YV6Ge6 (P6/mmm) was studied in r2SCAN, where its bulk modulus equals 156 GPa.
Within r2SCAN+rVV10, CaSe₂Sn (P4/mmm) is found to have a bulk modulus of 55 GPa.
AgCaP (P6₃/mmc) was studied in r2SCAN, where its bulk modulus equals 68 GPa.
Within PBEsol, AlCu₂Ni₃ (P3̄m1) is found to have a bulk modulus of 192 GPa.
Pb2Cu4CdZnS8 (P-42m) was studied in r2SCAN, where its bulk modulus equals 67 GPa.
Within r2SCAN, OsTa₂V (Fm3̄m) is found to have a bulk modulus of 251 GPa.
Within r2SCAN, ScHfRu2 (Fm-3m) is found to have a bulk modulus of 184 GPa.
Cu₃La₂Zn₂ (Cmcm) was studied in r2SCAN+rVV10, where its bulk modulus equals 75 GPa.